Ga on P's site in zinc-blende InP [F-43m] (net spin 3 μB at charge +1 and 2 μB at charge 0) was studied in HISS (remark: the same atoms are lower as another defect; the spin is unsure), where its configuration coordinate displacement ΔQ for the +1/0 transition equals 3.21 amu^½ Å and its largest atomic displacement between the +1 and 0 charge states equals 0.12 Å. a pair of neutral As and Ir atoms in vacuum (lowest electronic state found, head-on collision, by centre-of-mass energy) was studied in scalar-relativistic Hartree-Fock (remark: not checked against measurements; lacks spin-orbit coupling, which matters here), where its minimum internuclear distance at a collision energy of 1 eV equals 1.978 Å, its minimum internuclear distance at a collision energy of 3 eV equals 1.836 Å, its minimum internuclear distance at a collision energy of 10 eV equals 1.622 Å, its minimum internuclear distance at a collision energy of 30 eV equals 1.407 Å, its minimum internuclear distance at a collision energy of 100 eV equals 1.153 Å and its minimum internuclear distance at a collision energy of 300 eV equals 0.914 Å. adsorbed CCCHO on Ru(10-15) was studied in rev-vdW-DF2 (remark: this method missed its lab check), where its reaction energy to form it from the gases CH₄, H₂O and H₂ equals 2.99 eV. A surface Al atom (bonded to F and 3 N; 1.7 Å below the adsorbate-free surface's top heavy atom; one of 3 alike) beside reacted AlCl3 (split into AlCl2 (on Al and F) and Cl (on Al)) on AlN(0001) surface with three F atoms per four surface Al atoms (coverage 1.00 per nm²) was studied in PBEsol ΔSCF on r²SCAN+rVV10 geometries (remark: its lab check passed, but had no case like this; the slab has an unscreened polarization field; the slab's own field lowers the top's lines by roughly 0.55 eV against the substrate's; its calibration, in a metal, may not carry over; other products may be lower), where its Al 2p3/2 binding energy (referenced to the vacuum level of the adsorbate-free surface, calibrated to one measured line) equals 79.51 eV. Within DD-r²SCAN, interstitial N in β-Ga2O3 [C2/m] (net spin 1 μB at charge +4 and 0 μB at charge +3) (remark: the same atoms are lower as another defect) is found to have an E(4+/3+) - E_VBM of 1.16 eV and an E_CBM - E(4+/3+) of 4.38 eV. Within RPBE, Zr at the Σ7 symmetric tilt grain boundary of bcc Mo with boundary plane (321) and tilt axis [-111] (one solute atom per 0.93 nm²) (remark: only its sign in r2SCAN was checked against measurements) is found to have a Rice-Wang change in work of separation per solute atom, solute left in its as-cleaved position (negative if embrittling) of 0.04 eV. MoSi₂ (C11b), (103)[010] symmetric tilt GB, B on Si site (one solute atom per 0.99 nm²) was studied in r2SCAN (remark: not checked against measurements), where its impurity segregation energy at the most favourable site with respect to a substitutional lattice site in bulk MoSi₂ (negative = exothermic) equals -0.43 eV. A random distribution of interstitial nitrogen in Al [Fm-3m, cubic] (5.8 per 100 lattice sites) was studied in PBEsol, where its root mean square deviation (RMSD) of atomic positions from the lattice sites equals 0.07 Å, its largest principal strain against the perfect crystal at equal volume (in any cell, uncertain by up to 2 points) equals 0.4 % and its average number of Al neighbors per interstitial atom equals 4. the reaction acac* → CH3C(CH)O* + CH3CO* on Al/Co-terminated CoAl(110) (acac: acetylacetonate) was studied in RPBE//rev-vdW-DF2, where its forward barrier E_a,fwd, referenced to the adsorbed reactant equals 0.48 eV. Within transition-state theory on HSE06-D3(BJ)//r²SCAN+rVV10, the reaction [C2H5O]* + MoCl5 → Cl* + [C2H5O]MoCl4 at a full inhibitor layer of ethanol (bound by EtOH + OH* → C2H5O* + H2O; 3.4 per nm²), less one molecule per cell, on amorphous MoO₃ surface bearing 4.1 OH groups per square nanometer, a model of the native oxide on Mo metal (1.46 nm² cell, gas at 10 Pa) (remark: not checked against measurements; one patch of a glass that a learned potential made; with estimated vibrations) is found to have a decadic logarithm of the rate coefficient in s⁻¹ for reaction out of the adsorbed state at 400 °C of 8.7. Within harmonic transition-state theory on r²SCAN+rVV10//rev-vdW-DF2, the reaction CuCl* + Si* → Cu* + SiCl* on Cu(111) (remark: the same calculation in rev-vdW-DF2 missed its lab check on barriers; the saddle is only one stage's, and another may be higher; DFT didn't follow the whole path) is found to have a log10(k_rev/s⁻¹) at 300 °C, per site at unit coverages of 11.9. Cu_Ge in Ge (net spin 2 μB at charge -1 and 1 μB at charge -2) was studied in r2SCAN (remark: the spin is unsure; depends on the cell's size; such energies were too low in their lab check), where its vertical optical emission energy, conduction band to defect, charge -1 before capture equals 0.11 eV, its vertical photoionization energy for electron emission from charge state -2 equals 0.17 eV, its vertical emission energy for radiative hole capture at charge state -2 equals 0.27 eV and its Franck-Condon photoionization energy for hole release from charge -1 equals 0.33 eV. Within HSE06-D3//r²SCAN+rVV10, CH4 adsorbed on fluorinated anatase TiO2(101), with 5.2 terminal F and 5.2 bridging F per nm² (coverage 0.86 per nm², intact) (remark: not checked against measurements) is found to have an electronic adsorption energy ΔE_ads, exothermic negative of -0.16 eV. An O atom (bonded to 2 In and 1 Ga at 1.83 to 2.21 Å) in amorphous InGaZnO4 of low density (4.75 g/cm³) (defect-free, quenched sample 8) was studied in HSE06 on r²SCAN geometries (remark: such values missed their lab check; a learned potential made the glass), where its electric quadrupole coupling constant C_Q of the O-17 nucleus equals 5.53 MHz. Within LDA on r²SCAN+rVV10 geometries, a vacuum-separated ZrO₂ (110) slab containing 4 cation planes and constructed from the tetragonal structure (space group P42/nmc) (indexed on a 3.6 × 3.6 × 5.2 Å cell, with 2 × (O replaced by 2 F) on each face per 26 Å² cell) (remark: not checked against measurements; the film left that phase as it relaxed, and what it became depends on the search) is found to have a surface excess energy per unit area, averaged over the top and bottom surfaces and referenced to the crystal and free HF and H₂O at 0 K of -1.574 J m⁻², an E_rel w.r.t. bulk monoclinic P21/c, HF(g) and H₂O(g) at 0 K of -595.0 meV per cation and an abs. face-to-face vacuum-level offset of 0.00 eV. Within r²SCAN + a Boltzmann size-effect model, L12 TiIr₃ [Pm-3m, cubic] (averaged over orientations, single crystal with fully diffuse surfaces) (remark: not checked against measurements; its bulk resistivity comes from a calculation that missed its lab check) is found to have an electrical resistivity at T = 295 K for a square cross-section interconnect line with 5 nm width of 28.9 micro-ohm cm, an electrical resistivity at T = 295 K for a square cross-section interconnect line with 10 nm width of 20.7 micro-ohm cm, an electrical resistivity at T = 295 K for a square cross-section interconnect line with 20 nm width of 16.6 micro-ohm cm and an electrical resistivity at T = 295 K for a square cross-section interconnect line with 50 nm width of 14.1 micro-ohm cm. The reaction O-H* + Si2Cl6 → O-SiCl3* + SiHCl3 on amorphous SiO2 with 4.1 OH per nm² (1.45 nm² cell, gas at 10 Pa) was studied in transition-state theory on ωB97M-V//r²SCAN+rVV10 (remark: r2SCAN+rVV10 missed its lab check on sticking probabilities; a lower path may exist; one patch of a glass that a learned potential made; the slab has a lower form; with estimated vibrations), where its decadic logarithm of the rate coefficient in s⁻¹ for reaction out of the adsorbed state at 250 °C equals -5.5. gaseous TiClBr3 (name: tribromochlorotitanium) was studied in B2GP-PLYP-D3(BJ)//ωB97X-D3(BJ) (remark: not checked against measurements), where its adiabatic ionisation potential (AIP) equals 10.36 eV, its electron affinity (vertical) equals 2.12 eV, its electron affinity (adiabatic) equals 2.63 eV and its E(neutral) − E(anion) at the anion's equilibrium geometry equals 2.91 eV. Within HSE06 on r²SCAN geometries, an O atom (bonded to 1 In, 1 Ga and 1 Zn; 2.76 Å from the defect) at interstitial H (charge +1; as a hydroxyl; nearest metals Zn at 2.4 Å, Zn at 2.4 Å, In at 2.7 Å, In at 3.4 Å and Ga at 3.5 Å) in amorphous InGaZnO_x (In/Ga/Zn molar ratio 2/2/1) (remark: such values missed their lab check; a learned potential made the glass) is found to have an electric quadrupole coupling constant C_Q of the O-17 nucleus of 5.08 MHz. the breaking of the In–O bond in the [In(OH)₃-OSi(OH)₃]⁻ cluster model of indium silicate by aqueous OH⁻ (3 further explicit waters, etchant at 1 mol/L, hydrolysis) was studied in PBE0-D3(BJ)/SMD//B3LYP-D4 (remark: this method missed its lab check; continuum solvation is poor at so high a charge; includes the metal's uptake of water; the metal may hold too few waters; forms with a further bridge, which can be much lower, were left out), where its ΔG_RC relative to isolated reactants (T = 25 °C) equals -7.7 kJ/mol, its free energy barrier to In–O bond breaking measured from the isolated reactants at 25 °C equals 24.8 kJ/mol and its free energy of the product complex with respect to the isolated reactants at 25 °C equals 7.7 kJ/mol. Within HSE06, the Al_Sn-F_O complex in rutile SnO₂ [P4₂/mnm, tetragonal] (in its lowest form at each charge) (remark: the supercell may bias an open shell's anisotropy; not checked against measurements) is found to have a formation energy shift per percent of tensile biaxial (001) strain, q = +1, at E_F = E_V of 71 meV/% and a strain coefficient of the formation energy for uniaxial stress along [100], tension positive, charge state q = +1, E_F = VBM of 15 meV/%. A C atom (bonded to 3 H and Al, and to Rh of the surface; one of 2 alike) of intact adsorbed AlHMe2 on bare Rh(111) surface (coverage 1.01 per nm²) was studied in RPBE ΔSCF on r²SCAN+rVV10 geometries (remark: not checked against measurements; at best metastable, as a reacted form is lower), where its core-level C 1s binding-energy shift (relative to C bonded to 3 H and Al in gaseous AlHMe2, after adding the adsorbate-free surface's work function) equals -1.00 eV. Within r²SCAN+SOC + Boltzmann transport with a constant mean free path, TiNiGe [Pnma, orthorhombic] (r2SCAN structure, axes b < a < c) (remark: not checked against measurements) is found to have a Δρ_⊥/ρ_0 (orbital, averaged over three axes, Bλ = 100 T·nm) of 4.5 %, a Δρ_⊥/ρ_0 (orbital, averaged over three axes, Bλ = 1000 T·nm) of 130 %, a longitudinal orbital magnetoresistance Δρ/ρ at Bℓ = 100 T nm, averaged over three axes of 0.65 % and a longitudinal orbital magnetoresistance Δρ/ρ at Bℓ = 1000 T nm, averaged over three axes of 7.8 %. Within LAK on r²SCAN geometries, an In atom (neighbours O at 2.02, 2.08, 2.16 and 2.18 Å; H at 1.85 Å; nearest metal In at 3.17 Å; 1.85 Å from the defect) at an O vacancy holding one H (charge -1; as H on metal; the missing O was bonded to 3 In; nearest metals In at 1.5 Å, In at 2.1 Å, In at 2.4 Å, Zn at 2.4 Å and In at 3.6 Å) in amorphous indium-zinc oxide (2:1 In:Zn) (remark: such values missed their lab check, which had only other elements; a learned potential made the glass; it may ionize in a larger cell; metals trap two of the electrons, and in HSE06 such forms are almost never as stable as charge +1; includes a lasting rearrangement of the glass) is found to have a nuclear quadrupole interaction constant C_Q(¹¹⁵In) of 216 MHz and an EFG tensor asymmetry of 0.71. Within rev-vdW-DF2, Sb substituting for one Si atom at a depth of 2.6 Å in Si-terminated RhSi(011) (MnP structure) (axes b < a < c) (remark: this method missed its lab check on pure metals) is found to have a formation energy of substitutional Sb at the Si site relative to SbH₃(g) − 3/2 H₂(g) and Si(s) of -0.16 eV and an impurity segregation energy, E(this site) − E(same site type 4.2 Å deep) of -0.05 eV. Ti [P63/mmc] (in tension along [10-10], other stresses relaxed) was studied in r2SCAN (remark: in r2SCAN the structure is unstable, or nearly so, even before it's strained; run without spin, though a magnetic state lies lower at the highest stress), where its relative change in volume ΔV/V_0 under 15% tensile strain equals 3.8 %, its relative change in volume ΔV/V_0 under 17.5% tensile strain equals 4.2 %, its relative change in volume ΔV/V_0 under 20% tensile strain equals 4.5 %, its relative change in volume ΔV/V_0 under 22.5% tensile strain equals 4.7 % and its relative change in volume ΔV/V_0 under 25% tensile strain equals 4.6 %. Within r²SCAN ΔSCF on r²SCAN+rVV10 geometries, a surface Hf atom (bonded to 6 O, and to S of the adsorbate; 1.1 Å below the adsorbate-free surface's top heavy atom) beside intact adsorbed EtSH on bare monoclinic HfO2(-111) (coverage 0.76 per nm²) (remark: its lab check passed, but had no case like this; at best metastable, as a reacted form is lower; less sure for a transition metal in a compound) is found to have a Hf 4f7/2 BE shift from the substrate signal of 0.15 eV, a Hf 4f7/2 initial-state shift vs. the substrate line of 0.16 eV and a Hf 4f7/2 core-level shift from the substrate line (final-state part only) of -0.01 eV. (cyclopentadienyl)tris(dimethylamido)hafnium adsorbed on a full inhibitor layer of butanoic acid (bound by nPrCOOH → C4H7O* + O* + ½ H2; 4.0 per nm²), less one molecule per cell, on pristine W(110) (1.48 nm² cell) was studied in r²SCAN+rVV10, where its shortest distance from the molecule's C to the surface's W equals 2.25 Å, its vertical position of the precursor's Hf atom relative to the topmost non-hydrogen atom of the unperturbed layer, positive above equals -1.0 Å and its adsorbate net charge from Bader analysis equals -0.65 e. a free-standing wurtzite (P6_3mc) ZnO(10-10) slab with 6 cation layers (2×1 cell, with 2 HF taken up on each face per 34 Å² cell) was studied in r²SCAN+rVV10 (remark: not checked against measurements; sensitive to the arrangement of H; the k-mesh can miss a band edge), where its ionisation energy I (mean of top and bottom faces) equals 8.14 eV, its mean electron affinity of the two faces equals 6.57 eV and its theoretical bandgap (counting any surface states) equals 1.57 eV. Within ωB97M-V//r²SCAN+rVV10, the ligand transfer F* + Hhfac → hfac* + HF, which hands hfac to a top Zr atom (originally bonded to 6 F) on (100) crystal plane of beta-phase ZrF₄, as a surface (1.54 nm² cell) (remark: not checked against measurements) is found to have an adsorption energy E_ads prior to reaction, with negative values for exothermic adsorption of -1.42 eV, an energy change of reaction, separated reactants to products after desorption of -0.67 eV, a reaction energy from the separated reactants to the adsorbed products, before desorption of -1.22 eV and a reaction energy of the product desorption step of 0.55 eV. Within r2SCAN, an O atom (bonded to 2 In, 1 Ga and 1 Zn; 3.22 Å from the defect) at interstitial H (charge -1; as H on metal; nearest metals Zn at 1.7 Å, In at 2.0 Å, In at 3.0 Å, Zn at 3.1 Å and In at 3.5 Å) in amorphous InGaZnO_x (In/Ga/Zn molar ratio 5/1/3) (remark: not checked against measurements; a learned potential made the glass; usually not the lowest form at this charge; without the cell's charged background, about 0.2 eV higher per unit of positive charge; with the core hole its sign may differ) is found to have an initial-state contribution to the O 1s binding energy shift from the average over O atoms in the defect-free film of 0.58 eV and an initial-state O 1s core-level shift (CLS) from the same atom's binding energy in the pristine structure of -0.05 eV. Within rev-vdW-DF2, the Mo(NH₂)(CO)₄ adsorbate on the mixed molybdenum/nitrogen termination of beta-Mo₂N(001) is found to have a r_max(C–O), adsorbate-internal bonds of 1.34 Å and a Mo–N bond length in the adsorbate of 2.24 Å.